DFT results

Formula & Case & Method & Remark & Result \\
\hline
aqueous cleavage of the Si-C bond of SiF-CH2 at a corner of the cage Si4(CH2)6, whose other corners bear H (a cluster model of SiC) by HF & 3 further explicit waters, etchant at 1 mol/L, associative path & ωB97M-V/SMD//B3LYP-D4 & this method missed its lab check & free energy of the pre-reaction complex with respect to the isolated reactants at 25 °C 30.0 kJ/mol; Gibbs free energy change for forming the intermediate adduct from the separated reactants at 25 °C 127.0 kJ/mol; TS2 free energy relative to the reactants at infinite separation (Si-C breaking, transfer of 2 H, T = 25 °C) 175.0 kJ/mol; G(product complex) − G(separated reactants) at 25 °C -62.7 kJ/mol \\
aqueous cleavage of the Si-O bond of Si(CH3)3-OSiH3 (a cluster model of a low-k organosilicate) by water (helped by acetic acid) & 3 further explicit waters, etchant at 1 mol/L, direct path with no adduct & ωB97M-V/SMD//B3LYP-D4 & this method missed its lab check & free energy of the pre-reaction complex with respect to the isolated reactants at 25 °C 22.4 kJ/mol; Gibbs energy of the transition state relative to the separated reactants (Si-O forms, Si-O breaks and H transfer, 25 °C) 101.2 kJ/mol; G(product complex) − G(separated reactants) at 25 °C 35.6 kJ/mol \\
the aqueous cleavage of the Si-O bond of Si(OSiH3)F2-OSiH3 (a cluster model of SiO2) by water (helped by NH3) & 3 further explicit waters, etchant at 1 mol/L, associative path & LC-ωPBE-D3(BJ)/SMD//B3LYP-D4 & this method missed its lab check & free energy of the pre-reaction complex with respect to the isolated reactants at 25 °C 32.3 kJ/mol; Gibbs free energy of the first transition state (Si-O bond formation and H transfer) relative to the separated reactants at 25 °C 41.2 kJ/mol; Gibbs free energy change for forming the intermediate adduct from the separated reactants at 25 °C -15.1 kJ/mol; ΔG of TS2 vs. separated reactants (Si–O cleavage, 25 °C) 43.2 kJ/mol; G(product complex) − G(separated reactants) at 25 °C -9.9 kJ/mol \\
the aqueous oxidation of the Si-Si bond of Si(SiH3)2(OH)-SiH3 (a cluster model of silicon) by HO2⁻ & 6 further explicit waters, etchant at 1 mol/L, multistep oxidation & ωB97M-V/SMD//B3LYP-D4 & this method missed its lab check & free energy of the pre-reaction complex with respect to the isolated reactants at 25 °C -10.7 kJ/mol; ΔG_TS1 relative to the sum of the isolated reactants (Si–O bond making, T = 25 °C) 22.5 kJ/mol; Gibbs free energy change for forming the intermediate adduct from the separated reactants at 25 °C 3.4 kJ/mol; G(TS2) − G(separated reactants) for Si–O bond making, Si–Si and O–O bond breaking and H transfer at 25 °C 15.5 kJ/mol; G(product complex) − G(separated reactants) at 25 °C -527.7 kJ/mol \\
the aqueous cleavage of the Ge-Si bond of Ge(SiH3)(OH)2-SiH3 (a cluster model of SiGe) by HF2⁻ & 1 further explicit water, etchant at 1 mol/L, associative path & DLPNO-CCSD(T)/CBS//B3LYP-D4 plus ωB97M-V/SMD solvation & this method missed its lab check; with so few waters the separated reactants lie too high, so the etchant seems too reactive & free energy of the pre-reaction complex with respect to the isolated reactants at 25 °C 16.6 kJ/mol; ΔG_TS1 relative to the sum of the isolated reactants (Ge–F bond making, T = 25 °C) 57.0 kJ/mol; G(first intermediate, adduct) − G(separated reactants) at 25 °C 46.2 kJ/mol; second-intermediate free energy referenced to the free reactants (bond broken, entering group bonded to the centre, 25 °C) 127.8 kJ/mol; Gibbs free energy of TS3 (3 H transfers) relative to the separated reactants at 25 °C 136.9 kJ/mol; G(product complex) − G(separated reactants) at 25 °C -20.1 kJ/mol \\
HF attack on a Si(GeH3)2(OH)-GeH3 cluster representing SiGe with Si–Ge bond rupture in aqueous medium & 3 further explicit waters, etchant at 1 mol/L, associative path & PBE0-D3(BJ)/SMD//B3LYP-D4 & this method missed its lab check & free energy of the pre-reaction complex with respect to the isolated reactants at 25 °C 15.3 kJ/mol; G(first intermediate, adduct) − G(separated reactants) at 25 °C 59.3 kJ/mol; ΔG of TS2 vs. separated reactants (Si–Ge cleavage, 25 °C) 78.3 kJ/mol; second-intermediate free energy referenced to the free reactants (bond broken, entering group bonded to the centre, 25 °C) 67.8 kJ/mol; G(product complex) − G(separated reactants) at 25 °C -53.8 kJ/mol \\
Ti(OH)3-NHTi(OH)3 + H2O2 reaction (aq, Ti–N cleavage, O–O retained, cluster model of oxidized Ti nitride surface) & 3 further explicit waters, etchant at 1 mol/L, a path on which the metal first binds the new group & ωB97M-V/C-PCM//B3LYP-D4 & this method missed its lab check; includes the metal's uptake of water; the metal may hold too few waters; forms with a further bridge, which can be much lower, were left out & free energy of the pre-reaction complex with respect to the isolated reactants at 25 °C -13.4 kJ/mol; ΔG_TS1 relative to the sum of the isolated reactants (Ti–O bond making, T = 25 °C) -7.3 kJ/mol; Gibbs energy change at 25 °C from the separated reactants to the first intermediate (bond uncleaved, metal bearing a new group other than water) -30.8 kJ/mol; free energy of the hydrogen-transfer transition state TS2 with respect to the isolated reactants at 25 °C 25.9 kJ/mol; Gibbs free energy of the second intermediate (bond intact, new non-water ligand on the metal) relative to the separated reactants at 25 °C -18.7 kJ/mol; G(INT3) − G(separated reactants) at 25 °C with the bond intact and a new non-water group bound to the metal -73.0 kJ/mol \\
wet-etch reaction in which aqueous HF2⁻ breaks the Si-Si bond of silicon modeled as a Si(SiH3)F2-SiH3 cluster & 3 further explicit waters, etchant at 1 mol/L, associative path & DLPNO-CCSD(T)/CBS//B3LYP-D4 plus ωB97M-V/SMD solvation & this method missed its lab check & free energy of the pre-reaction complex with respect to the isolated reactants at 25 °C 24.1 kJ/mol; G(first intermediate, adduct) − G(separated reactants) at 25 °C 6.3 kJ/mol; free energy of the second transition state (Si–F bond formation and hydrogen transfer) with respect to the isolated reactants at 25 °C 47.5 kJ/mol; ΔG of the second intermediate vs. separated reactants (adduct, 25 °C) 37.6 kJ/mol; Gibbs energy of the third transition state relative to the separated reactants (Si-Si breaks, 25 °C) 72.8 kJ/mol; Gibbs free energy of intermediate 3 (bond cleaved, new group on the central atom) relative to the separated reactants at 25 °C 37.8 kJ/mol \\
the aqueous cleavage of the Si-O bond of Si(OPO(OH)2)(OSiH3)2-OSiH3 (a cluster model of SiO2) by OH⁻ & 3 further explicit waters, etchant at 1 mol/L, associative path & LC-ωPBE-D3(BJ)/SMD//B3LYP-D4 & this method missed its lab check & free energy of the pre-reaction complex with respect to the isolated reactants at 25 °C -74.5 kJ/mol; Gibbs free energy of the first transition state (Si-O bond formation and H transfer) relative to the separated reactants at 25 °C -42.2 kJ/mol; Gibbs free energy change for forming the intermediate adduct from the separated reactants at 25 °C -55.6 kJ/mol; ΔG(TS2, Si–O cleavage + H transfer) vs. separated reactants at 25 °C -33.1 kJ/mol; G(product complex) − G(separated reactants) at 25 °C -78.8 kJ/mol \\
the aqueous cleavage of the Si-F bond of Si(OH)F2-F by acid hydrolysis with H3O⁺ & 3 further explicit waters, etchant at 1 mol/L, associative path & LC-ωPBE-D3(BJ)/SMD//B3LYP-D4 & this method missed its lab check; probably too high, as the hydronium must stay beside the bond & free energy of the pre-reaction complex with respect to the isolated reactants at 25 °C 32.0 kJ/mol; ΔG_TS1 relative to the sum of the isolated reactants (Si–O bond making, T = 25 °C) 53.0 kJ/mol; G(first intermediate, adduct) − G(separated reactants) at 25 °C 47.9 kJ/mol; free energy of the hydrogen-transfer transition state TS2 with respect to the isolated reactants at 25 °C 59.9 kJ/mol; ΔG of the second intermediate vs. separated reactants (adduct, 25 °C) 42.9 kJ/mol; Gibbs free energy of TS3 (Si-F bond cleavage and H transfer) relative to the separated reactants at 25 °C 77.0 kJ/mol \\
reaction Si(OH)3-SiH3 + H2O (Si-Si cleavage, aqueous, Si cluster model) & 1 further explicit water, in pure water, associative path & ωB97M-V/C-PCM//B3LYP-D4 & this method missed its lab check & free energy of the pre-reaction complex with respect to the isolated reactants at 25 °C 10.7 kJ/mol; G(first intermediate, adduct) − G(separated reactants) at 25 °C 66.8 kJ/mol; G_rel(TS2) for Si-Si scission and H transfer (T = 25 °C, isolated reactants = 0) 123.6 kJ/mol; second-intermediate free energy referenced to the free reactants (bond broken, entering group bonded to the centre, 25 °C) 111.2 kJ/mol; Gibbs free energy of TS3 (2 H transfers) relative to the separated reactants at 25 °C 120.7 kJ/mol; G(product complex) − G(separated reactants) at 25 °C -99.0 kJ/mol \\
aqueous oxidation of the Si-H bond of Si(OSiH3)2(SiH3)-H (a cluster model of silicon's native oxide) by HO2⁻ & 3 further explicit waters, etchant at 1 mol/L, multistep oxidation & ωB97M-V/C-PCM//B3LYP-D4 & this method missed its lab check & free energy of the pre-reaction complex with respect to the isolated reactants at 25 °C 33.3 kJ/mol; Gibbs free energy change for forming the intermediate adduct from the separated reactants at 25 °C -16.6 kJ/mol; relative Gibbs energy of TS2 at 25 °C (forming H-O, breaking Si-H and O-O, transferring H, separated reactants = 0) 44.4 kJ/mol; G(product complex) − G(separated reactants) at 25 °C -466.7 kJ/mol \\
aqueous oxidation of the Si-H bond of Si(SiH3)3-H (a cluster model of silicon) by peracetic acid with HF & 3 further explicit waters, etchant at 1 mol/L, its parts already together, one-step oxidation & ωB97M-V/SMD//B3LYP-D4 & this method missed its lab check & free energy of the pre-reaction complex with respect to the isolated reactants at 25 °C 21.1 kJ/mol; G(product complex) − G(separated reactants) at 25 °C -374.0 kJ/mol \\
attack of HF2⁻ on Si(OH)3-OZr(OH)3 (a cluster representing zirconium silicate) that breaks the Si–O bond in water & 3 further explicit waters, etchant at 1 mol/L, associative path & ωB97M-V/SMD//B3LYP-D4 & this method missed its lab check; includes the metal's uptake of water; the metal may hold too few waters; forms with a further bridge, which can be much lower, were left out & free energy of the pre-reaction complex with respect to the isolated reactants at 25 °C -47.4 kJ/mol; ΔG_TS1 relative to the sum of the isolated reactants (Si–F bond making, T = 25 °C) -15.2 kJ/mol; G(first intermediate, adduct) − G(separated reactants) at 25 °C -21.3 kJ/mol; free energy of the hydrogen-transfer transition state TS2 with respect to the isolated reactants at 25 °C -1.6 kJ/mol; ΔG of the second intermediate vs. separated reactants (adduct, 25 °C) -22.8 kJ/mol; TS3 free energy vs. free reactants (Si-O bond rupture, 25 °C) -20.5 kJ/mol \\
the aqueous cleavage of the Si-O bond of Si(NH2)2(OH)-OSiH3 (a cluster model of silicon oxynitride) by water (helped by H3PO4) & 3 further explicit waters, etchant at 1 mol/L, associative path & ωB97M-V/SMD//B3LYP-D4 & this method missed its lab check & free energy of the pre-reaction complex with respect to the isolated reactants at 25 °C -3.2 kJ/mol; G(first intermediate, adduct) − G(separated reactants) at 25 °C -33.2 kJ/mol; free energy of the hydrogen-transfer transition state TS2 with respect to the isolated reactants at 25 °C -12.1 kJ/mol; ΔG of the second intermediate vs. separated reactants (adduct, 25 °C) -59.1 kJ/mol; ΔG(TS3, Si–O formation) vs. separated reactants at 25 °C -26.0 kJ/mol; Int3 adduct free energy vs. free reactants (25 °C) -49.9 kJ/mol \\
aqueous SiCl3-Cl + HF2⁻ reaction (Si-Cl bond broken) & 3 further explicit waters, etchant at 1 mol/L, associative path & ωB97M-V/SMD//B3LYP-D4 & this method missed its lab check & free energy of the pre-reaction complex with respect to the isolated reactants at 25 °C 34.1 kJ/mol; ΔG_TS1 relative to the sum of the isolated reactants (Si–F bond making, T = 25 °C) 41.6 kJ/mol; Gibbs free energy change for forming the intermediate adduct from the separated reactants at 25 °C -24.1 kJ/mol; ΔG of TS2 vs. separated reactants (Si–Cl cleavage, 25 °C) -12.7 kJ/mol; G(product complex) − G(separated reactants) at 25 °C -81.3 kJ/mol \\
aqueous cleavage of the Si-O bond of Si(OH)2-O in the ring Si(OH)2O(SiH2O)3 (a cluster model of SiO2) by water & 3 further explicit waters, in pure water, associative path & LC-ωPBE-D3(BJ)/SMD//B3LYP-D4 & this method missed its lab check & free energy of the pre-reaction complex with respect to the isolated reactants at 25 °C 13.8 kJ/mol; ΔG_TS1 relative to the sum of the isolated reactants (Si–O bond making, T = 25 °C) 55.0 kJ/mol; G(first intermediate, adduct) − G(separated reactants) at 25 °C 53.3 kJ/mol; ΔG of the second intermediate vs. separated reactants (adduct, 25 °C) 84.0 kJ/mol; G(product complex) − G(separated reactants) at 25 °C 25.4 kJ/mol \\
wet chemical oxidation of the Ge-Si bond in SiGe (cluster model Ge(SiH3)(OH)2-SiH3) by aqueous H2O2 & 6 further explicit waters, etchant at 1 mol/L, multistep oxidation & r2SCAN-D4/SMD//B3LYP-D4 & this method missed its lab check & free energy of the pre-reaction complex with respect to the isolated reactants at 25 °C 8.7 kJ/mol; free energy of activation from the separated reactants to the first transition state at 25 °C (Si–O bond formation with 3 hydrogen transfers) 62.4 kJ/mol; Gibbs free energy change from the isolated reactants to the first intermediate, in which the bond remains intact, at 25 °C 41.8 kJ/mol; free energy of INT2 (bond broken, no replacement group bound) with respect to the isolated reactants at 25 °C 32.8 kJ/mol; Gibbs energy of the third transition state relative to the separated reactants (Ge-O forms, O-O breaks and 2 H transfers, 25 °C) 48.0 kJ/mol; G(product complex) − G(separated reactants) at 25 °C -435.3 kJ/mol \\
the aqueous cleavage of the Si-N bond of SiF3-NHSiH3 (a cluster model of silicon nitride) by H3PO4 with H3O⁺ & 3 further explicit waters, etchant at 1 mol/L, its parts already together, associative path & ωB97M-V/C-PCM//B3LYP-D4 & this method missed its lab check & free energy of the pre-reaction complex with respect to the isolated reactants at 25 °C 35.1 kJ/mol; G(first intermediate, adduct) − G(separated reactants) at 25 °C 31.7 kJ/mol; free energy of the hydrogen-transfer transition state TS2 with respect to the isolated reactants at 25 °C 48.7 kJ/mol; ΔG of the second intermediate vs. separated reactants (adduct, 25 °C) -4.2 kJ/mol; third transition-state free energy at 25 °C for silicon–oxygen bond formation with hydrogen transfer, referenced to infinitely separated reactants -6.3 kJ/mol; Int3 adduct free energy vs. free reactants (25 °C) -33.5 kJ/mol \\
the aqueous cleavage of the Ge-O bond of GeF3-OSiH3 (a cluster model of SiGe's oxide) by HCl & 3 further explicit waters, etchant at 1 mol/L, its parts already together, associative path & PBE0-D3(BJ)/SMD//B3LYP-D4 & this method missed its lab check & free energy of the pre-reaction complex with respect to the isolated reactants at 25 °C 34.3 kJ/mol; G(first intermediate, adduct) − G(separated reactants) at 25 °C -22.7 kJ/mol; free energy of the second transition state (Ge–O bond formation and hydrogen transfer) with respect to the isolated reactants at 25 °C -8.8 kJ/mol; ΔG of the second intermediate vs. separated reactants (adduct, 25 °C) -22.4 kJ/mol; Int3 adduct free energy vs. free reactants (25 °C) -29.6 kJ/mol; free energy of the adduct INT4 relative to the isolated reactants at 25 °C -5.7 kJ/mol \\
the aqueous cleavage of the Si-N bond of Si(OH)3-NHSiF3 (a cluster model of silicon nitride) by water & 3 further explicit waters, in pure water, associative path & PBE0-D3(BJ)/SMD//B3LYP-D4 & this method missed its lab check & free energy of the pre-reaction complex with respect to the isolated reactants at 25 °C 5.2 kJ/mol; Gibbs free energy change for forming the intermediate adduct from the separated reactants at 25 °C 76.2 kJ/mol; ΔG(TS2, Si–N cleavage + H transfer) vs. separated reactants at 25 °C 80.2 kJ/mol; G(product complex) − G(separated reactants) at 25 °C -17.9 kJ/mol \\
HF-induced splitting of Si(OH)3-OSi(OH)3 (SiO2 model cluster) at its Si–O bond with H3O⁺ as co-reactant under aqueous conditions & 3 further explicit waters, etchant at 1 mol/L, its parts already together, associative path & ωB97M-V/SMD//B3LYP-D4 & this method missed its lab check & free energy of the pre-reaction complex with respect to the isolated reactants at 25 °C 16.3 kJ/mol; free energy of activation from the separated reactants to the first transition state at 25 °C (Si–F bond formation with 2 hydrogen transfers) 58.0 kJ/mol; G(first intermediate, adduct) − G(separated reactants) at 25 °C 12.6 kJ/mol; Gibbs free energy of TS2 (2 H transfers) relative to the separated reactants at 25 °C 40.8 kJ/mol; ΔG of the second intermediate vs. separated reactants (adduct, 25 °C) 31.4 kJ/mol; Gibbs free energy of TS3 (H transfer) relative to the separated reactants at 25 °C 35.3 kJ/mol \\
aqueous cleavage of the Si-O bond of SiF2-O in the ring SiF2O(SiH2O)4 (a cluster model of SiO2) by HF with H3O⁺ & 3 further explicit waters, etchant at 1 mol/L, its parts already together, associative path & ωB97M-V/C-PCM//B3LYP-D4 & this method missed its lab check & free energy of the pre-reaction complex with respect to the isolated reactants at 25 °C 38.7 kJ/mol; Gibbs free energy of the first transition state (Si-F bond formation and H transfer) relative to the separated reactants at 25 °C 66.6 kJ/mol; G(first intermediate, adduct) − G(separated reactants) at 25 °C 59.8 kJ/mol; ΔG of the second intermediate vs. separated reactants (adduct, 25 °C) 58.5 kJ/mol; G(product complex) − G(separated reactants) at 25 °C 33.1 kJ/mol \\
the aqueous cleavage of the Si-N bond of Si(NH2)3-N(CH3)2 (a cluster model of SiCN) by HF with H3O⁺ & 3 further explicit waters, etchant at 1 mol/L, its parts already together, associative path & PBE0-D3(BJ)/SMD//B3LYP-D4 & this method missed its lab check & free energy of the pre-reaction complex with respect to the isolated reactants at 25 °C -61.4 kJ/mol; ΔG_TS1 relative to the sum of the isolated reactants (Si–F bond making, T = 25 °C) -44.2 kJ/mol; Gibbs free energy change for forming the intermediate adduct from the separated reactants at 25 °C -130.6 kJ/mol; ΔG of TS2 vs. separated reactants (Si–N cleavage, 25 °C) -86.3 kJ/mol; G(product complex) − G(separated reactants) at 25 °C -210.4 kJ/mol \\
aqueous cleavage of the Si-O bond of SiF3-OSO2OH (a cluster model of SiO2 in sulfuric acid) by OH⁻ & 3 further explicit waters, etchant at 1 mol/L, associative path & LC-ωPBE-D3(BJ)/SMD//B3LYP-D4 & this method missed its lab check & free energy of the pre-reaction complex with respect to the isolated reactants at 25 °C -129.6 kJ/mol; G(first intermediate, adduct) − G(separated reactants) at 25 °C -167.0 kJ/mol; free energy of the hydrogen-transfer transition state TS2 with respect to the isolated reactants at 25 °C -154.8 kJ/mol; ΔG of the second intermediate vs. separated reactants (adduct, 25 °C) -179.1 kJ/mol; TS3 free energy vs. free reactants (Si-O bond rupture, 25 °C) -154.1 kJ/mol; G(product complex) − G(separated reactants) at 25 °C -181.3 kJ/mol \\
reaction of the OH⁻ anion with Sc(OH)F(H2O)–OSc(OH)2(H2O) (model compound for Sc2O3) that cleaves the Sc–O linkage in water & 3 further explicit waters, etchant at 1 mol/L, hydrolysis & ωB97M-V/C-PCM//B3LYP-D4 & this method missed its lab check; includes the metal's uptake of water; the metal may hold too few waters; forms with a further bridge, which can be much lower, were left out & free energy of the pre-reaction complex with respect to the isolated reactants at 25 °C -132.1 kJ/mol; activation free energy ΔG‡ for breaking the Sc-O bond at 25 °C (referenced to infinitely separated reactants) -83.7 kJ/mol; G(product complex) − G(separated reactants) at 25 °C -86.7 kJ/mol \\
aqueous-phase Ge–Si bond scission in the SiGe model cluster Ge(SiH3)(OH)2-SiH3 by H2O with the assistance of ethylenediamine (EDA) & 3 further explicit waters, etchant at 1 mol/L, associative path & ωB97M-V/C-PCM//B3LYP-D4 & this method missed its lab check & free energy of the pre-reaction complex with respect to the isolated reactants at 25 °C 7.6 kJ/mol; G(first intermediate, adduct) − G(separated reactants) at 25 °C 36.4 kJ/mol; ΔG of TS2 vs. separated reactants (Ge–Si cleavage, 25 °C) 90.2 kJ/mol; second-intermediate free energy referenced to the free reactants (bond broken, entering group bonded to the centre, 25 °C) 86.2 kJ/mol; Gibbs free energy of TS3 (H transfer) relative to the separated reactants at 25 °C 90.9 kJ/mol; G(product complex) − G(separated reactants) at 25 °C -19.1 kJ/mol \\
the aqueous cleavage of the Si-O bond of Si(OH)2F-OSi(OH)3 (a cluster model of SiO2) by water (helped by H2SO4) & 3 further explicit waters, etchant at 1 mol/L, its parts already together, associative path & ωB97M-V/SMD//B3LYP-D4 & this method missed its lab check & free energy of the pre-reaction complex with respect to the isolated reactants at 25 °C 6.6 kJ/mol; ΔG_TS1 relative to the sum of the isolated reactants (Si–O bond making, T = 25 °C) 52.2 kJ/mol; G(first intermediate, adduct) − G(separated reactants) at 25 °C 39.7 kJ/mol; free energy of the hydrogen-transfer transition state TS2 with respect to the isolated reactants at 25 °C 63.2 kJ/mol; ΔG of the second intermediate vs. separated reactants (adduct, 25 °C) 52.9 kJ/mol; Gibbs free energy of TS3 (H transfer) relative to the separated reactants at 25 °C 60.6 kJ/mol \\
aqueous cleavage of the Ga-O bond of Ga(OH)2(H2O)-OZn(OH)(H2O)2 (a cluster model of an oxide of In, Ga, Zn or Sn, such as IGZO or ITO) by OH⁻ & 3 further explicit waters, etchant at 1 mol/L, hydrolysis & PBE0-D3(BJ)/SMD//B3LYP-D4 & this method missed its lab check; includes the metal's uptake of water; the metal may hold too few waters; forms with a further bridge, which can be much lower, were left out & free energy of the pre-reaction complex with respect to the isolated reactants at 25 °C -32.2 kJ/mol; activation free energy ΔG‡ for breaking the Ga-O bond at 25 °C (referenced to infinitely separated reactants) 9.4 kJ/mol; G(product complex) − G(separated reactants) at 25 °C -23.2 kJ/mol \\
the aqueous cleavage of the Si-N bond of SiF3-NHSiH3 (a cluster model of silicon nitride) by HF with H3PO4 & 3 further explicit waters, etchant at 1 mol/L, its parts already together, associative path & LC-ωPBE-D3(BJ)/SMD//B3LYP-D4 & this method missed its lab check & free energy of the pre-reaction complex with respect to the isolated reactants at 25 °C 27.0 kJ/mol; Gibbs free energy of the first transition state (Si-F bond formation and H transfer) relative to the separated reactants at 25 °C 31.3 kJ/mol; G(first intermediate, adduct) − G(separated reactants) at 25 °C 3.8 kJ/mol; free energy of the hydrogen-transfer transition state TS2 with respect to the isolated reactants at 25 °C 4.6 kJ/mol; ΔG of the second intermediate vs. separated reactants (adduct, 25 °C) -17.6 kJ/mol; ΔG(TS3, Si–O formation) vs. separated reactants at 25 °C -14.3 kJ/mol \\
aqueous cleavage of the Si-H bond of Si(SiH3)3-H (a cluster model of silicon) by HF with H3O⁺ & 3 further explicit waters, etchant at 1 mol/L, its parts already together, direct path with no adduct & ωB97M-V/SMD//B3LYP-D4 & this method missed its lab check & free energy of the pre-reaction complex with respect to the isolated reactants at 25 °C 33.5 kJ/mol; ΔG_TS relative to the free reactants at 25 °C (Si–F formed, Si–H broken, 3 H transferred) 113.8 kJ/mol; G(product complex) − G(separated reactants) at 25 °C -20.4 kJ/mol \\
HCl attack on an InF2(H2O)-OIn(OH)2(H2O) cluster representing In2O3 with In–O bond rupture in aqueous medium & 3 further explicit waters, etchant at 1 mol/L, its parts already together, a path on which the metal first binds the new group & ωB97M-V/C-PCM//B3LYP-D4 & this method missed its lab check; includes the metal's uptake of water; the metal may hold too few waters; forms with a further bridge, which can be much lower, were left out & free energy of the pre-reaction complex with respect to the isolated reactants at 25 °C -140.9 kJ/mol; ΔG_TS1 relative to the sum of the isolated reactants (In–Cl bond making, T = 25 °C) -90.3 kJ/mol; G_rel of the intermediate after coordination of a new non-water ligand to the metal and before bond cleavage (25 °C, reference: separated reactants) -156.2 kJ/mol; ΔG of TS2 vs. separated reactants (In–O cleavage, 25 °C) -97.2 kJ/mol; G(product complex) − G(separated reactants) at 25 °C -89.6 kJ/mol \\